Simulation summary

## CdZnMg4O6 in Pm
GGA-PBEsol results
arithmetic mean of the Voigt and Reuss shear moduli: 91.06 GPa
polycrystalline Young's modulus (Hill): 229.7 GPa
ω_max(Γ) of the simulation cell: 591.4 1/cm
alloy formation enthalpy from the P2/m parent compounds Mg2ZnO3 and Mg2CdO3: 1.399 meV per atom
Poisson's ratio (Voigt–Reuss–Hill average): 0.261
polycrystalline longitudinal sound velocity: 7.444 km s⁻¹

## Ba2PbSrO4 in Cmmm
MACE-MPA-0 (machine-learned potential) results
arithmetic mean of the Voigt and Reuss shear moduli: 38.71 GPa
polycrystalline Young's modulus (Hill): 98.98 GPa
ω_max(Γ) of the simulation cell: 390.2 1/cm
Poisson's ratio (Voigt–Reuss–Hill average): 0.278
polycrystalline longitudinal sound velocity: 4.381 km s⁻¹
isotropic aggregate VS: 2.428 km s⁻¹

## Cu4AuAg3Pt6 in P1
PET-OMAD-S (machine-learned potential) results
arithmetic mean of the Voigt and Reuss shear moduli: 45.76 GPa
polycrystalline Young's modulus (Hill): 126.8 GPa
ω_max(Γ) of the simulation cell: 211.0 1/cm
alloy formation enthalpy from the C2/m parent compounds Pt3Ag2Cu2 and Pt3Au2Cu2: -2.031 meV per atom
Poisson's ratio (Voigt–Reuss–Hill average): 0.386
polycrystalline longitudinal sound velocity: 3.930 km s⁻¹

## SnPb4SSe4 in I4/m
PET-OMat-S (machine-learned potential) results
arithmetic mean of the Voigt and Reuss shear moduli: 23.15 GPa
polycrystalline Young's modulus (Hill): 59.55 GPa
elastic modulus C11: 99.61 GPa
elastic modulus C12: 26.68 GPa
elastic modulus C13: 13.35 GPa
elastic modulus C33: 111.4 GPa

## Mg2Pb3S4Se in R-3m
PET-MAD-S 1.6 (machine-learned potential) results
arithmetic mean of the Voigt and Reuss shear moduli: 32.51 GPa
polycrystalline Young's modulus (Hill): 82.73 GPa
elastic modulus C11: 93.79 GPa
elastic modulus C12: 38.34 GPa
elastic modulus C13: 43.72 GPa
elastic modulus C33: 108.7 GPa

## Al4Ni5Zr in P4/mmm
EAM (force field) results
arithmetic mean of the Voigt and Reuss shear moduli: 20.96 GPa
polycrystalline Young's modulus (Hill): 58.48 GPa
elastic modulus C11: 92.36 GPa
elastic modulus C12: 90.38 GPa
elastic modulus C13: 93.29 GPa
elastic modulus C33: 114.7 GPa

## TlCdCsCl6 in P312
MACE-MPA-0 (machine-learned potential) results
arithmetic mean of the Voigt and Reuss shear moduli: 4.09 GPa
polycrystalline Young's modulus (Hill): 10.47 GPa
elastic modulus C11: 24.14 GPa
elastic modulus C12: 12.01 GPa
elastic modulus C13: 3.94 GPa
elastic modulus C33: 5.55 GPa

## PtNiCo3Fe3 in C2/m
EAM (force field) results
arithmetic mean of the Voigt and Reuss shear moduli: 48.19 GPa
polycrystalline Young's modulus (Hill): 131.8 GPa
ω_max(Γ) of the simulation cell: 295.2 1/cm
alloy formation enthalpy from the Fmmm parent compounds Fe3Co3Ni2 and Fe3Co3Pt2: 3.698 meV per atom
Poisson's ratio (Voigt–Reuss–Hill average): 0.368
polycrystalline longitudinal sound velocity: 4.613 km s⁻¹

## Zn2BeTe2Se in Cm
HSE results
arithmetic mean of the Voigt and Reuss shear moduli: 29.37 GPa
polycrystalline Young's modulus (Hill): 74.86 GPa
alloy formation enthalpy from the P3m1 parent compounds BeZn2Te3 and BeZn2Se3: 34.70 meV per atom
Poisson's ratio (Voigt–Reuss–Hill average): 0.274
polycrystalline longitudinal sound velocity: 4.229 km s⁻¹
isotropic aggregate VS: 2.358 km s⁻¹

## VY2AsO8 in I-4m2
LDA results
arithmetic mean of the Voigt and Reuss shear moduli: 55.89 GPa
polycrystalline Young's modulus (Hill): 149.4 GPa
ω_max(Γ) of the simulation cell: 924.4 1/cm
alloy formation enthalpy from the I41/amd parent compounds YVO4 and YAsO4: -0.021 meV per atom
Poisson's ratio (Voigt–Reuss–Hill average): 0.337
polycrystalline longitudinal sound velocity: 6.946 km s⁻¹

## Al3Co3Nb2TaLi3 in Imm2
r²SCAN results
arithmetic mean of the Voigt and Reuss shear moduli: 105.5 GPa
polycrystalline Young's modulus (Hill): 258.9 GPa
alloy formation enthalpy from the F-43m parent compounds LiTaCoAl and LiNbCoAl: -0.284 meV per atom
Poisson's ratio (Voigt–Reuss–Hill average): 0.227
polycrystalline longitudinal sound velocity: 6.574 km s⁻¹
isotropic aggregate VS: 3.907 km s⁻¹

## PtNaCsAs2 in Cmcm
PET-OMat-S+D3(BJ) (machine-learned potential) results
remark: doubtful: it relaxed to a cell whose proportions differ from the given one's by over 8%
arithmetic mean of the Voigt and Reuss shear moduli: 17.09 GPa
polycrystalline Young's modulus (Hill): 42.25 GPa
Poisson's ratio (Voigt–Reuss–Hill average): 0.236
polycrystalline longitudinal sound velocity: 2.764 km s⁻¹
isotropic aggregate VS: 1.625 km s⁻¹
Debye temperature ΘD from the average sound velocity: 181.7 K

## Al8Pt6Si in R-3
MACE-MPA-0 (machine-learned potential) results
arithmetic mean of the Voigt and Reuss shear moduli: 68.33 GPa
polycrystalline Young's modulus (Hill): 179.8 GPa
elastic modulus C11: 245.4 GPa
elastic modulus C12: 118.7 GPa
elastic modulus C13: 121.3 GPa
elastic modulus C33: 252.6 GPa

## Sn2Se3 in Pnma
SevenNet-l3i5 (machine-learned potential) results
arithmetic mean of the Voigt and Reuss shear moduli: 5.69 GPa
polycrystalline Young's modulus (Hill): 14.70 GPa
Poisson's ratio (Voigt–Reuss–Hill average): 0.291
polycrystalline longitudinal sound velocity: 1.913 km s⁻¹
isotropic aggregate VS: 1.038 km s⁻¹
Debye temperature ΘD from the average sound velocity: 111.2 K

## Ba3Au4 in Immm
MACE-MPA-0 (machine-learned potential) results
arithmetic mean of the Voigt and Reuss shear moduli: 13.96 GPa
polycrystalline Young's modulus (Hill): 36.91 GPa
Poisson's ratio (Voigt–Reuss–Hill average): 0.322
polycrystalline longitudinal sound velocity: 2.474 km s⁻¹
isotropic aggregate VS: 1.268 km s⁻¹
Debye temperature ΘD from the average sound velocity: 132.1 K

## AlSe in Cm
MACE-MPA-0+D3(BJ) (machine-learned potential) results
arithmetic mean of the Voigt and Reuss shear moduli: 20.96 GPa
polycrystalline Young's modulus (Hill): 53.22 GPa
elastic modulus C11: 92.02 GPa
elastic modulus C12: 32.72 GPa
elastic modulus C13: 16.55 GPa
elastic modulus C33: 51.29 GPa

## CuAuPt4 in P4/mmm
PET-OMat-S (machine-learned potential) results
arithmetic mean of the Voigt and Reuss shear moduli: 49.91 GPa
polycrystalline Young's modulus (Hill): 138.3 GPa
elastic modulus C11: 318.0 GPa
elastic modulus C12: 134.0 GPa
elastic modulus C13: 170.6 GPa
elastic modulus C33: 229.6 GPa

## Bi2PbTeSe3 in P2/m
GFN1-xTB (tight binding) results
arithmetic mean of the Voigt and Reuss shear moduli: 22.43 GPa
polycrystalline Young's modulus (Hill): 59.75 GPa
ω_max(Γ) of the simulation cell: 216.3 1/cm
alloy formation enthalpy from the R-3m parent compounds PbBi2Te4 and PbBi2Se4: -0.588 meV per atom
Poisson's ratio (Voigt–Reuss–Hill average): 0.332
polycrystalline longitudinal sound velocity: 3.196 km s⁻¹

## BiHfSr2O6 in P2_1/c
GGA-PBEsol results
arithmetic mean of the Voigt and Reuss shear moduli: 68.06 GPa
polycrystalline Young's modulus (Hill): 174.8 GPa
Poisson's ratio (Voigt–Reuss–Hill average): 0.284
polycrystalline longitudinal sound velocity: 5.460 km s⁻¹
isotropic aggregate VS: 2.996 km s⁻¹
Debye temperature ΘD from the average sound velocity: 408.5 K

## Al12RhIr3 in Imm2
PET-MAD-S 1.6 (machine-learned potential) results
arithmetic mean of the Voigt and Reuss shear moduli: 62.21 GPa
polycrystalline Young's modulus (Hill): 162.2 GPa
ω_max(Γ) of the simulation cell: 439.6 1/cm
alloy formation enthalpy from the P63/mmc parent compounds IrAl3 and RhAl3: 0.103 meV per atom
Poisson's ratio (Voigt–Reuss–Hill average): 0.303
polycrystalline longitudinal sound velocity: 5.689 km s⁻¹

## ordered Ta0.5Nb2.5W in I4/mmm
PET-MAD-S 1.6 (machine-learned potential) results
arithmetic mean of the Voigt and Reuss shear moduli: 41.47 GPa
polycrystalline Young's modulus (Hill): 113.0 GPa
elastic modulus C11: 193.1 GPa
elastic modulus C12: 108.6 GPa
elastic modulus C13: 111.0 GPa
elastic modulus C33: 185.8 GPa

## TiCoRhAl in I-4m2
MACE-MPA-0 (machine-learned potential) results
arithmetic mean of the Voigt and Reuss shear moduli: 70.80 GPa
polycrystalline Young's modulus (Hill): 189.2 GPa
Poisson's ratio (Voigt–Reuss–Hill average): 0.336
polycrystalline longitudinal sound velocity: 6.269 km s⁻¹
isotropic aggregate VS: 3.114 km s⁻¹
Debye temperature ΘD from the average sound velocity: 437.4 K

## ordered Cs0.5K2.5H2F in C2/m
r²SCAN results
arithmetic mean of the Voigt and Reuss shear moduli: 12.06 GPa
polycrystalline Young's modulus (Hill): 29.74 GPa
alloy formation enthalpy from the Immm parent compounds K3H2F and Cs3H2F: 16.24 meV per atom
Poisson's ratio (Voigt–Reuss–Hill average): 0.233
polycrystalline longitudinal sound velocity: 3.894 km s⁻¹
isotropic aggregate VS: 2.296 km s⁻¹

## Mo2Ga2C in P63/mmc
PET-MAD-S 1.6 (machine-learned potential) results
arithmetic mean of the Voigt and Reuss shear moduli: 73.18 GPa
polycrystalline Young's modulus (Hill): 190.1 GPa
elastic modulus C11: 229.7 GPa
elastic modulus C12: 96.00 GPa
elastic modulus C13: 112.3 GPa
elastic modulus C33: 348.8 GPa

## Cd2SnPbAs2Sb2 in P1
PET-OMat-S (machine-learned potential) results
arithmetic mean of the Voigt and Reuss shear moduli: 16.72 GPa
polycrystalline Young's modulus (Hill): 43.84 GPa
ω_max(Γ) of the simulation cell: 198.0 1/cm
Poisson's ratio (Voigt–Reuss–Hill average): 0.311
polycrystalline longitudinal sound velocity: 3.233 km s⁻¹
isotropic aggregate VS: 1.693 km s⁻¹

## CuAu2Ag4 in Immm
EAM (force field) results
arithmetic mean of the Voigt and Reuss shear moduli: 35.85 GPa
polycrystalline Young's modulus (Hill): 98.50 GPa
ω_max(Γ) of the simulation cell: 176.0 1/cm
Poisson's ratio (Voigt–Reuss–Hill average): 0.374
polycrystalline longitudinal sound velocity: 3.701 km s⁻¹
isotropic aggregate VS: 1.661 km s⁻¹

## ZrCl2Br2 in P2/c
PET-MAD-S 1.6+D3(BJ) (machine-learned potential) results
arithmetic mean of the Voigt and Reuss shear moduli: 6.78 GPa
polycrystalline Young's modulus (Hill): 17.37 GPa
Poisson's ratio (Voigt–Reuss–Hill average): 0.280

## Co6TaGe6 in P6/mmm
PET-OMat-S (machine-learned potential) results
arithmetic mean of the Voigt and Reuss shear moduli: 93.85 GPa
polycrystalline Young's modulus (Hill): 239.1 GPa
elastic modulus C11: 286.4 GPa
elastic modulus C12: 99.58 GPa
elastic modulus C13: 104.9 GPa
elastic modulus C33: 415.8 GPa

## Ca2NbN3 in C2/c
SevenNet-0 (machine-learned potential) results
arithmetic mean of the Voigt and Reuss shear moduli: 41.49 GPa
polycrystalline Young's modulus (Hill): 111.0 GPa
Poisson's ratio (Voigt–Reuss–Hill average): 0.337
polycrystalline longitudinal sound velocity: 6.685 km s⁻¹
isotropic aggregate VS: 3.314 km s⁻¹
Debye temperature ΘD from the average sound velocity: 441.7 K

## In4AsP3S4 in Cm
MACE-MPA-0 (machine-learned potential) results
arithmetic mean of the Voigt and Reuss shear moduli: 22.60 GPa
polycrystalline Young's modulus (Hill): 58.57 GPa
ω_max(Γ) of the simulation cell: 314.6 1/cm
Poisson's ratio (Voigt–Reuss–Hill average): 0.296
polycrystalline longitudinal sound velocity: 4.032 km s⁻¹
isotropic aggregate VS: 2.171 km s⁻¹

## Hf4CoAg in P4/mmm
MACE-MPA-0 (machine-learned potential) results
arithmetic mean of the Voigt and Reuss shear moduli: 47.57 GPa
polycrystalline Young's modulus (Hill): 125.4 GPa
elastic modulus C11: 200.2 GPa
elastic modulus C12: 62.58 GPa
elastic modulus C13: 96.08 GPa
elastic modulus C33: 132.3 GPa

## Ca3Ba3As2P4 in P-62m
PET-OMat-S+D3(BJ) (machine-learned potential) results
arithmetic mean of the Voigt and Reuss shear moduli: 23.34 GPa
polycrystalline Young's modulus (Hill): 59.70 GPa
elastic modulus C11: 68.13 GPa
elastic modulus C12: 29.54 GPa
elastic modulus C13: 32.81 GPa
elastic modulus C33: 79.60 GPa